We ran r²SCAN on Nb5Fe6Al (space group Immm) and found that its formation energy from the elements is -0.01 eV per atom.
We ran r²SCAN+rVV10 on C9H10N4O2 (space group P-1) and found that its formation energy from the elements is -0.07 eV per atom.
We ran r²SCAN on Pd2AuGa2 (space group P4/mbm) and found that its formation energy from the elements is -0.48 eV per atom.
We ran r²SCAN on ZrPd2Au6 (space group C2/m) and found that its formation energy from the elements is -0.34 eV per atom.
When ordered Sr0.5Ca0.5GeN2 (space group I-4) is calculated with r²SCAN, the formation energy from the elements is -0.74 eV per atom.
When Y6Sn2BiTe3 (space group C2/m) is calculated with r²SCAN+rVV10, the formation energy from the elements is -1.33 eV per atom.
We ran r²SCAN on K4V2O5Se2 (space group C2/m) and found that its formation energy from the elements is -2.11 eV per atom.
When Ba2Zn3Al (space group Fmmm) is calculated with r²SCAN, the formation energy from the elements is -0.19 eV per atom.